Computed values

| compound | space group | system | method | result |
|---|---|---|---|---|
| LaTiAl4 | P6/mmm | (11-20) surface, 4.5 Å film | PET-OMAD-S (machine-learned potential) | surface formation energy 1.1 J m-2 |
| sodium bismuth tetrafluoride | #166 | - | PBEsol+D3(BJ) | lowest q = 0 optical phonon frequency ν$_{opt}$ (minus sign if imaginary) 94.55 cm^-1 |